Simulation summary

LDA predicts that ZnIn₃PTe₃Se [#1] (remark: doubtful: it includes the strain energy of another functional's geometry) has a ΔE_mix vs. P1 ZnIn₃PTe₄ and P1 ZnIn₃PSe₄ of 4.142 meV per atom.